First-principles data

r2SCAN+rVV10 predicts that the reaction Mo(PhEt)2 → Mo(PhEt)* + PhEt (Mo(PhEt)2 = bis(ethylbenzene)molybdenum) on amorphous Si3N4 with 4.3 NH2 and 4.3 NH per nm² (1.16 nm² cell) (remark: not checked against measurements; a structure isn't fully relaxed; its edge-sharing tetrahedra may be unusually reactive; one patch of a glass that a learned potential made; the slab has a lower form) has a reaction energy (from the separated reactants to the separated products) of 1.03 eV.
optB88-vdW//rev-vdW-DF2 predicts that the surface reaction SiCl₂OCH(CH₂N(CH₃)₂)(CH₃)(ads) → dmap(ads) + SiCl₂(ads) on NiSi₂(111) (Si termination) (dmap: 1-dimethylamino-2-propoxide) (remark: the same calculation in rev-vdW-DF2 missed its lab check) has an activation barrier from the adsorbed reactant of 0.67 eV.
non-spin-polarized r2SCAN+rVV10//rev-vdW-DF2 gives CH₃NH₂* → CH₃* + NH₂* on CoAl(110) (remark: the same calculation in rev-vdW-DF2 missed its lab check; these minima needn't be the lowest) a forward barrier from the local minimum just before the transition state of 2.182 eV and a reverse barrier from the local minimum just after the transition state of 2.236 eV.
r2SCAN+rVV10 predicts that a Br atom (in Br3Si; bonded to Si; one of 3 alike) of reacted SiBr4 (split into Br3HOSi (with OH from the slab, with no bond to the surface) and Br (on Al)) on amorphous Al2O3 with 7.2 OH per nm² (coverage 0.90 per nm²) (remark: one small patch, and a learned potential made the glass; the surface is metastable, as it has a lower form; other products may be lower) has a bond length Br-Si of 2.23 Å and a height above the adsorbate-free surface's top heavy atom of 1.1 Å.
DFT (LDA) gives rutile TiO₂ ((110) film clamped to the lattice of WO2, space group Imma, the ideal rutile cell's axes a ≤ b, single domain at 0 K and fixed strain) (remark: the same calculation in r2SCAN+rVV10 missed its lab check; undoped rutile TiO2 comes out much too soft) a mean static permittivity of 57.5, a static permittivity normal to the film of 58.1, a static permittivity along a of 44.5, a static permittivity along b of 44.5 and a static permittivity along c of 83.6.
harmonic transition-state theory on r2SCAN+rVV10//rev-vdW-DF2 gives the reaction cyclo[CH(SiCl2)CHCHCHCH]* → (Cp)* + SiCl2* on Ni/Si-terminated NiSi(010) (axes b < a < c) (remark: the same calculation in rev-vdW-DF2 missed its lab check on barriers) a log10 of the forward rate constant in s⁻¹ (200 °C) of 2.4, a log10 of the forward rate constant in s⁻¹ (300 °C) of 4.2, a log10 of the forward rate constant in s⁻¹ (400 °C) of 5.5 and a log10 of the backward rate constant in s⁻¹ (300 °C, per site at unit coverages) of 1.2.
ωB97M-V//ωB97X-D3(BJ) gives gaseous Al(MeCp) (name: (methylcyclopentadienyl)aluminium) a ground-state spin multiplicity of 1.
r2SCAN on HSE06 geometries predicts that a Zr interstitial in diamond cubic silicon (charge 0, spin 1, about C3v symmetry, nucleus: Si with 4 Si at 2.33 to 2.35 Å, 4.54 Å from the atom with the most spin, mean of 6 alike) (remark: the ground state is unsure; not fully relaxed) has a net spin on the atom (in its Voronoi cell) of 0.008 electrons.
ωB97M-V//ωB97X-D3(BJ) predicts that the gas-phase ion-pair formation e⁻ + GeHEt2 → GeEt2⁺ + H⁻ + e⁻ (remark: not checked against measurements) has a thermochemical threshold energy at 0 K of 9.07 eV.
RPBE//rev-vdW-DF2 gives *CH₂OH → *CHOH + *H on t-MoSi₂(112) (tetragonal phase, Si-terminated) (remark: not checked against measurements; the surface itself rearranges) a reaction energy (each species adsorbed separately) of 0.36 eV.
ωB97M-V/SMD//B3LYP-D4 gives the second transition state in the aqueous cleavage of the Ge-Si bond of Ge(SiH3)(OH)2-SiH3 (a cluster model of SiGe) by OH⁻ with N(CH3)4⁺ (3 further explicit waters, etchant at 1 mol/L, its parts already together, associative path; at this point: Ge-Si breaks) a Ge-Si Wiberg bond order (bond to the leaving group) of 0.18, an intrinsic atomic orbital charge on the central Ge of 1.25 e and an intrinsic atomic orbital charge on the leaving Si of -0.28 e.
ωB97M-V//ωB97X-D3(BJ) predicts that the gas-phase dissociative electron attachment e⁻ + TaCl3(OtBu) → TaCl3⁻ + OtBu (remark: not checked against measurements; a ground state's spin is unsure) has a thermochemical threshold energy at 0 K of 3.35 eV.